First-principles data

Q: What does r2SCAN+U give for SrBi2FeO6 [R3]?
A: The magnetisation is 0.32 T.

Task: estimate the DFT (r2SCAN) result for ZrMn4Pt15 [P4/mmm].
Answer: sizes of spin moments (with spin-orbit coupling, Mn) 4.08 μB and net spin moment (with spin-orbit coupling) 18.29 μB per formula unit

Task: estimate the DFT (r2SCAN) result for YHf2Cu6 [P6/mmm].
Answer: reflectance (450 nm) 47 %, reflectance (550 nm) 65 %, reflectance (633 nm) 70 % and reflectance (650 nm) 69 %

Task: estimate the r2SCAN+rVV10 shifted to the HSE06 gap result for C4H6N7NaO2 [P21/c].
Answer: onset of direct absorption at 1 per μm 5.15 eV, calculated onset above band gap 0.12 eV, onset of direct absorption at 10 per μm 5.17 eV, direct absorption at 589 nm 0.00 per μm and efficiency of an ideal solar cell 0.5 μm thick by direct absorption 0.0 %

Task: estimate the DFT (r2SCAN) result for SrTaS3 [Pnma].
Answer: mean Bader basin volume (Sr) 17.8 Å³, mean Bader basin volume (Ta) 12.7 Å³ and mean Bader basin volume (S) 25.2 Å³

Task: estimate the r2SCAN+rVV10 result for RbLi2TeI [I4mm].
Answer: nearest neighbours (Li–Te) 2.70 Å, nearest neighbours (Li–I) 2.89 Å and nearest neighbours (Rb–Te) 3.77 Å

Q: What does DFT (r2SCAN) give for Sc6Ge2Te3S [C2/m] (remark: metallic, and in good metals electrons carry most of the heat)?
A: The bulk over shear modulus is 1.52, the longitudinal sound speed is 5.31 km/s, the transverse sound speed is 3.14 km/s, the mean sound speed is 3.48 km/s, the Debye temperature is 366 K and the minimum lattice thermal conductivity is 0.80 W/(m K).

Q: What does r2SCAN+rVV10 give for C6H12CuN2O4 [P21/c]?
A: The hole mass (at 2° from a) is 9.6 m_e, the hole mass (along b) is 13 m_e and the hole mass (at 2° from the normal to the ab plane) is 46 m_e.

Task: estimate the DFT (r2SCAN) result for AgInGa [Pmmm].
Answer: interband ε2 (0.5 eV) 50, interband ε2 (0.75 eV) 65, interband ε2 (1 eV) 57, interband ε2 (1.25 eV) 43, interband ε2 (1.5 eV) 30 and interband ε2 (2 eV) 28

Q: What does r2SCAN+rVV10 give for C12H12N2Te2 [P-1]?
A: The calculated least direct gap is 1.55 eV and the calculated band gap with spin-orbit coupling is 1.54 eV.

Task: estimate the DFT (r2SCAN) result for TiRhSn [P63/mmc].
Answer: shear modulus 49.3 GPa, Young's modulus 134 GPa, Poisson ratio 0.36, density 8.88 g/cm³, hydrostatic bulk modulus 155 GPa and universal anisotropy index 0.67

Q: What does DFT (r2SCAN) give for CaSiO3 [Imma]?
A: The mean Bader basin volume (Ca) is 10.2 Å³, the mean Bader basin volume (Si) is 2.5 Å³ and the mean Bader basin volume (O) is 10.9 Å³.